According to r²SCAN + spin-orbit coupling, BaGeB2O6 (R-3) has a valence-band spin-splitting energy of 0.00 meV, a linear-in-k valence-band spin-splitting parameter of 0.00 eV Å, a conduction-band spin splitting of 0.00 meV and a spin-splitting parameter α of the conduction band of 0.00 eV Å.
At the r²SCAN+U+rVV10 shifted to the HSE06 gap level, WCl4 (P-1) shows a refractive index extrapolated to infinite wavelength of 2.16, a high-frequency dielectric constant ε_∞ of 4.65, a RI at 589 nm of 2.34, a long-wavelength birefringence of 0.379, an optical anisotropy Δn (589 nm) of 0.640 and a direct optical absorption onset E_onset at 1 μm⁻¹ of 2.41 eV.
According to r²SCAN, LaZn4 (Cmcm) has an absorption cross section per unit volume of a small sphere in water from 400 to 700 nm of 21 μm²/μm³ and an absorption cross section per unit volume of a small sphere in water from 700 to 1350 nm of 5.1 μm²/μm³.
According to r²SCAN+rVV10, Ca5Ge2Te2 (Cmce) has an average electron effective mass of 0.97 m₀.